{"compound": "cerium-doped Zn2SnO4 (P4122) (Ce on 3.12% of Zn sites, 7.7 × 10²⁰ Ce atoms per cm³)", "system": "periodic neutral impurity centers, 4 O in the first coordination shell, pristine r2SCAN lattice vectors, non-SOC calculation", "method": "LAK on r2SCAN geometries", "remark": "not checked against measurements; the relaxation didn't fully converge; one dopant per cell can't show mixed charge states", "number of delocalised electrons contributed per dopant": 1}